DFT results

Formula, Case, Functional, Remark, "Log10 of the equilibrium fractional coverage by the intact molecule, ignoring reactions (250 °C)"
amorphous SiO2 with 4.1 OH/nm², "pentakis(dimethylamido)tantalum adsorbed on a full inhibitor layer of acetic acid (bound by AcOH + OH* → C2H3O2* + H2O; 3.4 per nm²), 1.45 nm² cell, gas at 10 Pa", transition-state theory on ωB97M-V//r2SCAN+rVV10, not checked against measurements; one patch of a glass that a learned potential made; the slab has a lower form; with estimated vibrations, -10.9